According to r²SCAN molecular dynamics, the recoil ejection of GeF from the surface of initially bare Ge(100), with buckled dimers (p(2×2)), then modified (added F: 3.1 per nm²) (kick along the outward normal to the group GeF as a whole, which has 3 Ge-Ge bonds to the surface and whose Ge lies 1.67 Å below the highest atom, 1.28 nm² cell at 0 K, one trajectory after a recoil of 5.666 eV) has a z(174.07 fs) − z(0) for GeF of 3.52 Å and a z(219.84 fs) − z(0) for GeF of 4.01 Å.